compound & space group & method & remark & result \\
\hline
KLiCdO$_2$ & C2/m & r2SCAN & - & conduction-band effective mass 0.42 m0 \\
Sc$_4$NiRh$_2$Au & R$\bar{3}$m & r2SCAN & - & density of states at the Fermi level with spin-orbit coupling 0.58 per eV per atom \\
CaZrSi2O7 & C2 & r2SCAN & - & pressure coefficient of the band gap dE_g/dP 35.3 meV/GPa; theoretical band gap volume deformation potential -5.10 eV; theoretical hydrostatic deformation potential of the lowest direct gap (dE/d ln V) -4.65 eV; bulk modulus of elasticity 145 GPa \\
Cs3CuHf2Te10 & P-1 & r2SCAN+rVV10 & - & E$_{form}$ -0.85 eV per atom \\
Rh$_2$AuBe$_3$ & P4/mmm & r2SCAN & - & C$_{abs}$/V of a small sphere in water (400–700 nm) 17 μm²/μm³; C$_{abs}$/V of a small sphere in water (700–1350 nm) 5.8 μm²/μm³ \\
Ra$_2$AcNbO$_6$ & C2/m & r2SCAN & - & valence-band separation E$_{v1}$ − E$_{v2}$ 0.01 eV \\
KSnSe3 & P-1 & r2SCAN+rVV10 shifted to the HSE06 gap & - & index of refraction at 589 nm along a principal axis tilted 8° from b 2.47; refractive index at 589 nm in a direction 22° from the a axis 2.89; refractive index at 589 nm nearly normal to the ab plane 3.22 \\
Pd2ZrTe4 & Cmcm & r2SCAN & - & reflectivity at 450 nm 48 %; reflectivity at 550 nm 56 %; reflectivity at 633 nm 58 %; reflectivity at 650 nm 59 % \\
Ag$_2$Cr$_3$TaS$_8$ & R$\bar{3}$m & r2SCAN & - & shear modulus 28.3 GPa; E 76.4 GPa; Poisson ratio (ν) 0.35; density 4.97 g/cc; bulk modulus of elasticity 86.0 GPa; Ranganathan–Ostoja-Starzewski anisotropy index 0.42 \\
Pt$_5$In & Cmmm & r2SCAN & - & electron occupation of the 5d subshell per platinum atom 9.0; Pt 5d-band center vs. E$_F$ (occupied states) -3.26 eV; electron occupation of the 5s subshell per indium atom 1.1; In 5s-band center vs. E$_F$ (occupied states) -7.16 eV; electron occupation of the 5p subshell per indium atom 2.1; In 5p-band center vs. E$_F$ (occupied states) -4.84 eV \\
CsUTe$_6$ & Pnma & r2SCAN+rVV10 & - & centroid of the occupied Te 5s PDOS (E$_{VBM}$ = 0) -10.98 eV; electron occupation of the 5p subshell per tellurium atom 4.2; centroid of the occupied Te 5p PDOS (E$_{VBM}$ = 0) -2.56 eV \\
Pd$_2$InGa & P6$_3$/mmc & r2SCAN & - & Pd 4d projected DOS at the Fermi level (states/eV per Pd atom) 0.15; In 5s projected DOS at the Fermi level (states/eV per In atom) 0.036; In 5p projected DOS at the Fermi level (states/eV per In atom) 0.28; Ga 4s projected DOS at the Fermi level (states/eV per Ga atom) 0.060; Ga 4p projected DOS at the Fermi level (states/eV per Ga atom) 0.27 \\
Tl2CaMgCl6 & C2/m & HSE06 & - & theoretical band gap 5.01 eV \\
C$_{17}$H$_{11}$NdO$_{11}$ & P$\bar{1}$ & r2SCAN+rVV10 & 4f levels left out & pressure coefficient of the band gap dE_g/dP -58.4 meV/GPa; theoretical band gap volume deformation potential 0.89 eV; theoretical hydrostatic deformation potential of the lowest direct gap (dE/d ln V) 0.65 eV; bulk modulus of elasticity 15.2 GPa \\
dimanganese nitride & P4$_2$/mnm & r2SCAN & metallic, and in good metals electrons carry most of the heat & Pugh ratio (K/G) 1.83; v$_l$ 5.96 km s⁻¹; S-wave velocity V$_S$ 3.35 km s⁻¹; mean sound velocity v$_m$ 3.73 km s⁻¹; characteristic Debye temperature Θ 493 K; κ$_L$,min 1.4 W m-1 K-1 \\
ScGaSi & C2/m & r2SCAN & - & C$_{46}$ -23.3 GPa \\